Simulation summary

With GGA-PBE, we obtain for neutral V_O (site 2 of 10) in monoclinic As2 Nb1 O10 Ta1 (space group Pm) (28-atom simulation cell) a mean radial displacement of the defect's first coordination shell (positive outward) of 0.224 Å and a maximum host-atom displacement Δr_max of 1.627 Å.
With GGA-PBE, we obtain for a neutral Ti-on-Hf antisite in Ti3HfCN3 (space group P4/mmm) (32-atom cell) a mean radial displacement of the defect's first coordination shell (positive outward) of -0.034 Å and a maximum host-atom displacement Δr_max of 0.056 Å.